{"compound": "Co1 Fe3 Mn1 Pd3", "space_group": "#25", "method": "SCAN", "density of states within about 0.2 eV of the Fermi level [states/eV per atom]": 0.627, "spin polarisation near the Fermi level [%]": -53.14, "largest spin moment on one atom [μB]": 3.973}
{"compound": "Co1 O2 Pt1", "space_group": "#166", "system": "(11-20) in-plane biaxial strain of +1.5%, no out-of-plane cell relaxation", "method": "PBEsol", "density of states within about 0.2 eV of the Fermi level [states/eV per atom]": 0.199, "mean Fermi velocity [10⁵ m/s]": 5.621, "energy relative to the unstrained cell [meV/atom]": 8.642, "mean in-plane stress, positive in tension [GPa]": 9.737}
{"compound": "Bi1 La1 Mg1 Sb1", "space_group": "#129", "method": "PBEsol", "density of states within about 0.2 eV of the Fermi level [states/eV per atom]": 0.516}
{"compound": "Fe1 La2 O4", "space_group": "#139", "method": "PBEsol", "density of states within about 0.2 eV of the Fermi level [states/eV per atom]": 0.327, "spin polarisation near the Fermi level [%]": -41.01, "largest spin moment on one atom [μB]": 2.563}
{"compound": "A15 Nb3Ge", "space_group": "Pm-3n", "system": "-2% biaxial strain in the (110) plane", "method": "LDA", "density of states within about 0.2 eV of the Fermi level [states/eV per atom]": 1.254, "energy relative to the unstrained cell [meV/atom]": 13.35, "mean in-plane stress, positive in tension [GPa]": -6.804}
{"compound": "δ′-NbN", "space_group": "#194", "method": "vdW-DF-cx", "density of states within about 0.2 eV of the Fermi level [states/eV per atom]": 0.202, "mean Fermi velocity [10⁵ m/s]": 4.587}
{"compound": "Co2 Fe1 Ni1", "space_group": "#123", "system": "in the unit cell of FePt2Ni", "method": "r2SCAN", "density of states within about 0.2 eV of the Fermi level [states/eV per atom]": 1.142, "mean Fermi velocity [10⁵ m/s]": 2.847, "spin polarisation near the Fermi level [%]": -73.48, "largest spin moment on one atom [μB]": 3.139}
{"compound": "Cr1 S4 V1", "space_group": "#187", "method": "PBE+D3(BJ)", "density of states within about 0.2 eV of the Fermi level [states/eV per atom]": 0.354, "spin polarisation near the Fermi level [%]": -22.51, "largest spin moment on one atom [μB]": 0.575}
{"compound": "WN", "space_group": "F-43m", "method": "PBE", "density of states within about 0.2 eV of the Fermi level [states/eV per atom]": 0.959, "mean Fermi velocity [10⁵ m/s]": 4.506, "energy relative to the P63mc structure [meV/atom]": 399.9}
{"compound": "rock-salt TaC", "space_group": "Fm-3m", "system": "-2.4% biaxial strain in the (001) plane", "method": "PBEsol", "density of states within about 0.2 eV of the Fermi level [states/eV per atom]": 0.300, "mean Fermi velocity [10⁵ m/s]": 9.882, "mean in-plane stress, positive in tension [GPa]": -23.66}
{"compound": "rock-salt InN", "system": "(001) in-plane biaxial strain of +1.5%, no out-of-plane cell relaxation", "method": "PBE", "remark": "doubtful", "density of states within about 0.2 eV of the Fermi level [states/eV per atom]": 0.028}
{"compound": "Re1 S4 Sn1", "space_group": "#187", "method": "LDA", "density of states within about 0.2 eV of the Fermi level [states/eV per atom]": 0.384}
{"compound": "B2 Co1 Fe2 Pt1", "space_group": "#42", "system": "in the unit cell of Fe2CoNiB2", "method": "LDA", "density of states within about 0.2 eV of the Fermi level [states/eV per atom]": 1.066, "spin polarisation near the Fermi level [%]": -36.70, "largest spin moment on one atom [μB]": 0.932}
{"compound": "hexagonal close-packed Tc", "method": "r2SCAN", "density of states within about 0.2 eV of the Fermi level [states/eV per atom]": 0.997, "mean Fermi velocity [10⁵ m/s]": 5.404}
{"compound": "PdAuAl4", "space_group": "R-3m", "system": "at 7.5 GPa", "method": "PBE", "density of states within about 0.2 eV of the Fermi level [states/eV per atom]": 0.333}
{"compound": "In3 Ni1", "space_group": "#194", "method": "r2SCAN", "density of states within about 0.2 eV of the Fermi level [states/eV per atom]": 0.425}
{"compound": "La2 O4 Pt1", "space_group": "#139", "system": "at a pressure of 2 GPa", "method": "r2SCAN", "remark": "doubtful", "density of states within about 0.2 eV of the Fermi level [states/eV per atom]": 0.208}
{"compound": "GdCuSb2", "space_group": "P4/nmm", "system": "-0.5% biaxial strain in the (100) plane", "method": "PBE", "density of states within about 0.2 eV of the Fermi level [states/eV per atom]": 0.371, "spin polarisation near the Fermi level [%]": -14.90, "largest spin moment on one atom [μB]": 6.743, "energy relative to the unstrained cell [meV/atom]": 0.459, "mean in-plane stress, positive in tension [GPa]": -0.536}
{"compound": "N5 Ta2 W3", "space_group": "#8", "system": "biaxially strained by +1.5% in the (010) plane", "method": "r2SCAN", "density of states within about 0.2 eV of the Fermi level [states/eV per atom]": 0.430, "energy relative to the unstrained cell [meV/atom]": 11.44, "mean in-plane stress, positive in tension [GPa]": 11.66}
{"compound": "Ag1 La1 O3", "space_group": "#221", "system": "at a pressure of 10 GPa", "method": "rSCAN", "density of states within about 0.2 eV of the Fermi level [states/eV per atom]": 0.159}
{"compound": "Fe2O3", "space_group": "R-3c", "method": "WC", "density of states within about 0.2 eV of the Fermi level [states/eV per atom]": 0.772, "spin polarisation near the Fermi level [%]": -99.52, "largest spin moment on one atom [μB]": 0.906, "measured": "Fe2O3 (α, corundum, R-3c): ordered moment = 5 μB (for Fe, approximate, neutron diffraction)"}
{"compound": "ordered W0.5Mo0.5", "space_group": "#40", "method": "PW91", "remark": "doubtful", "density of states within about 0.2 eV of the Fermi level [states/eV per atom]": 0.441}
{"compound": "Bi2 Cu2 In1 Pd2 Sn1", "space_group": "#156", "method": "r2SCAN", "density of states within about 0.2 eV of the Fermi level [states/eV per atom]": 0.342}
{"compound": "CrCo2Al", "space_group": "Fm-3m", "system": "+1.5% biaxial strain in the (111) plane", "method": "r2SCAN", "density of states within about 0.2 eV of the Fermi level [states/eV per atom]": 0.607, "mean Fermi velocity [10⁵ m/s]": 2.091, "spin polarisation near the Fermi level [%]": 91.61, "largest spin moment on one atom [μB]": 1.638}
{"compound": "Co1 Fe4 Mn3", "space_group": "#12", "method": "PBEsol", "density of states within about 0.2 eV of the Fermi level [states/eV per atom]": 1.008, "spin polarisation near the Fermi level [%]": 47.17, "largest spin moment on one atom [μB]": 2.328}
{"compound": "Cu4 Ge1 Hg1 Zr4", "space_group": "#65", "system": "biaxially strained by -0.5% in the (010) plane", "method": "PBEsol", "density of states within about 0.2 eV of the Fermi level [states/eV per atom]": 0.760, "energy relative to the unstrained cell [meV/atom]": 0.527, "mean in-plane stress, positive in tension [GPa]": -0.996}
{"compound": "Al4 Cu1 Ru1", "space_group": "#65", "system": "biaxially strained by +2% in the (100) plane", "method": "r2SCAN+rVV10", "density of states within about 0.2 eV of the Fermi level [states/eV per atom]": 0.273}
{"compound": "face-centered cubic Au", "system": "biaxially strained by -0.75% in the (001) plane", "method": "PBEsol", "density of states within about 0.2 eV of the Fermi level [states/eV per atom]": 0.284, "mean Fermi velocity [10⁵ m/s]": 13.38, "energy relative to the unstrained cell [meV/atom]": 0.403, "mean in-plane stress, positive in tension [GPa]": -0.500}
{"compound": "Co1 Cu3 Ni2 Sn2", "space_group": "#6", "system": "uniaxial strain ∥ [100]: +1.5%", "method": "PBE", "density of states within about 0.2 eV of the Fermi level [states/eV per atom]": 0.599}
{"compound": "Ag2 Cu1 Ti1", "space_group": "#123", "system": "at a pressure of 16 GPa", "method": "AM05", "density of states within about 0.2 eV of the Fermi level [states/eV per atom]": 1.360, "spin polarisation near the Fermi level [%]": 39.53, "largest spin moment on one atom [μB]": 1.073}
{"compound": "Co3 Pd1", "space_group": "#123", "method": "vdW-DF-cx", "density of states within about 0.2 eV of the Fermi level [states/eV per atom]": 1.148, "mean Fermi velocity [10⁵ m/s]": 3.078, "spin polarisation near the Fermi level [%]": -71.74, "largest spin moment on one atom [μB]": 1.698}
{"compound": "rock-salt ScN", "space_group": "#225", "system": "biaxially strained by +2.4% in the (001) plane", "method": "LDA", "density of states within about 0.2 eV of the Fermi level [states/eV per atom]": 0.028}